Compound	Symmetry	Case	Method	Theoretical signed energy gap E<sub>g</sub> including SOC (negative for overlapping bands) [eV]
GeSi	P63mc	temperature: 300, doping: 20	r2SCAN's bands with HSE06's correction to the gap (with spin-orbit coupling)	0.99
RbCuTe	Pmma	-	r2SCAN's bands with HSE06's correction to the gap (with spin-orbit coupling)	1.93
copper(I) chloride (CuCl)	P-3m1	temperature: 600, doping: 21	r2SCAN's bands with HSE06's correction to the gap (with spin-orbit coupling)	2.72
Tl<sub>2</sub>SeCl<sub>6</sub>	Fm-3m	temperature: 600, doping: 21	r2SCAN's bands with HSE06's correction to the gap (with spin-orbit coupling)	3.03